Crystal; System; Theory; Remark; Result
a free-standing (011) film of 8 cation layers cut from polar orthorhombic (Pca21) ZrO2; polar axis c, with 4 H2O taken up on each face per 38 Å² cell; r²SCAN+rVV10; not checked against measurements; separation of cation layers 7 and 8 (layer 1 at the face with positive polarization charge) 1.797 Å
free-standing (210) slab of antipolar orthorhombic (Pbca) Hf0.5Zr0.5O2 with 8 cation layers; orientation given in the axes of a 10.0 × 5.2 × 5.1 Å cell, Hf planes alternating with Zr planes, both faces clean; r²SCAN+rVV10; not checked against measurements; interplanar spacing of cation planes 7 and 8, indexed from the surface with the higher vacuum energy level 1.283 Å
slab model of the tetragonal HfO2 (100) surface (P42/nmc, free-standing, 8 cation layers); indexing cell: 3.6 × 3.6 × 5.2 Å, supercell: 1×2, surfaces: bare; r²SCAN+rVV10; "not checked against measurements; it may have no barrier to the lower form; only metastable"; interplanar spacing of cation planes 7 and 8, indexed from the surface with the higher vacuum energy level 1.368 Å